[PET-MAD-S 1.6 (machine-learned potential)] guanajuatite (Bi2Se3), sheared by +2.25% between the [010] and [001] axes: ΔE vs. the undeformed cell = 0.858 meV per atom, shearing stress (τ) = 0.399 GPa
[PET-OMAD-S+D3(BJ) (machine-learned potential)] SbOBr (space group P4/nmm), +4.5% (001) biaxial strain (remark: doubtful: it relaxed to a cell whose proportions differ from the given one's by over 8%): ΔE vs. the undeformed cell = 33.59 meV per atom, mean in-plane stress σ∥ (positive = tensile) = 6.215 GPa
[PET-OMat-S (machine-learned potential)] Ag9Cu (space group C2/m), [001] axis strained by +2%, remaining dimensions unchanged: ΔE vs. the undeformed cell = 2.441 meV per atom, σ (uniaxial, tension positive) = 2.149 GPa
[r2SCAN+D3(BJ)] ordered SnS1.5Se0.5 (space group P3m1), (0001) biaxial strain, ε∥ = +3%, ε⊥ = 0: ΔE vs. the undeformed cell = 19.69 meV per atom, mean in-plane stress σ∥ (positive = tensile) = 4.224 GPa
[CHGNet 0.3.0 (machine-learned potential)] U2Pt2Sn (space group P4/mbm), sheared by +4.5% between the [100] and [001] axes: ΔE vs. the undeformed cell = 1.331 meV per atom, shearing stress (τ) = 0.418 GPa
[PET-OMat-S+D3(BJ) (machine-learned potential)] beta-HgS (space group F-43m), ε_[111] = -1.2%, uniaxial: ΔE vs. the undeformed cell = 0.720 meV per atom, σ (uniaxial, tension positive) = -0.759 GPa
[r2SCAN-L] ThSi2-type YSi2 (space group I4_1/amd), +3.6% (001) biaxial strain (remark: doubtful): ΔE vs. the undeformed cell = 4.578 meV per atom
[r2SCAN+D3(BJ)] HfZrTiSe6 (space group Cm), ε_[100] = -1%, uniaxial: ΔE vs. the undeformed cell = 0.942 meV per atom, σ (uniaxial, tension positive) = -1.169 GPa
[GGA-PBEsol] ScHfTaO6 (space group P-31c), -2.25% (0001) biaxial strain: ΔE vs. the undeformed cell = 15.50 meV per atom, mean in-plane stress σ∥ (positive = tensile) = -9.171 GPa
[OFR2] rhombohedral LaGaO3 (space group R-3c), sheared by +3.6% between the [0001] and [1-100] axes: ΔE vs. the undeformed cell = 4.038 meV per atom, shearing stress (τ) = 2.804 GPa
[rigid-ion Morse (force field)] α-SrSiO3, -1% (010) biaxial strain: ΔE vs. the undeformed cell = 0.896 meV per atom, mean in-plane stress σ∥ (positive = tensile) = -0.941 GPa
[PET-MAD-S 1.6 (machine-learned potential)] rock salt CdTe (space group Fm-3m), (111) biaxial strain, ε∥ = +1.5%, ε⊥ = 0: ΔE vs. the undeformed cell = 4.414 meV per atom, mean in-plane stress σ∥ (positive = tensile) = 1.626 GPa
[rev-vdW-DF2] ordered MoS0.5Se1.5 (space group P3m1), -3% (0001) biaxial strain: ΔE vs. the undeformed cell = 27.44 meV per atom, mean in-plane stress σ∥ (positive = tensile) = -7.614 GPa
[SCAN] Sn5Pb3Si2 (space group Imm2), -3% (010) biaxial strain (remark: doubtful): ΔE vs. the undeformed cell = 14.80 meV per atom
[LDA] Hg4ZnSe2Te3 (space group R3m), +1.5% shear strain between [0001] and [1-100]: ΔE vs. the undeformed cell = 0.280 meV per atom, shearing stress (τ) = 0.194 GPa
[PET-MAD-S 1.6 (machine-learned potential)] Sc6S2OSe6 (space group Imm2), -2.4% (001) biaxial strain: ΔE vs. the undeformed cell = 2.818 meV per atom, mean in-plane stress σ∥ (positive = tensile) = -0.592 GPa